Simulation summary

compound  case  theory  remark  non-dissociative adsorption energy (negative if bound) [eV]
amorphous SiO2 with 4.1 OH/nm²  HfI4 adsorbed on a full inhibitor layer of trimethoxy(propyl)silane (bound by Si(nPr)(OMe)3 + H* → SiC5H13O2* + CH4O; 2.8 per nm²), 1.45 nm² cell  optB88-vdW//r²SCAN+rVV10  not checked against measurements; one patch of a glass that a learned potential made; the slab has a lower form  -0.67